Computed values

## zinc silicate-III (Pnma, No. 62)
r2SCAN meta-GGA results
direction-averaged CLTE at 300 K (full QHA with r2SCAN): 2.3 10⁻⁶/K
absolute ratio of negative- to positive-Grüneisen mode contributions to thermal expansion at 300 K, calculated with r²SCAN: 42 %
experiment: Zn2SiO4 (R-3): linear thermal expansion coefficient = 2.95 10⁻⁶/K (298 to 773 K)

## Sc5Ge3 (P63/mcm)
r2SCAN meta-GGA results
direction-averaged CLTE at 300 K (full QHA with r2SCAN): 11.1 10⁻⁶/K
absolute ratio of negative- to positive-Grüneisen mode contributions to thermal expansion at 300 K, calculated with r²SCAN: 0.00 %
minimum principal CTE α<sub>min</sub> at 300 K (r2SCAN): 9.0 10⁻⁶/K
maximum directional CTE α<sub>max</sub> (r2SCAN, 300 K): 13.8 10⁻⁶/K

## Zr<sub>5</sub>Sb<sub>3</sub>O (P6<sub>3</sub>/mcm, No. 193)
r2SCAN meta-GGA results
direction-averaged CLTE at 300 K (full QHA with r2SCAN): 12.4 10⁻⁶/K
absolute ratio of negative- to positive-Grüneisen mode contributions to thermal expansion at 300 K, calculated with r²SCAN: 0.00 %

## ZrMoN (P4/nmm)
r2SCAN meta-GGA results
direction-averaged CLTE at 300 K (full QHA with r2SCAN): 6.0 10⁻⁶/K
absolute ratio of negative- to positive-Grüneisen mode contributions to thermal expansion at 300 K, calculated with r²SCAN: 0.00 %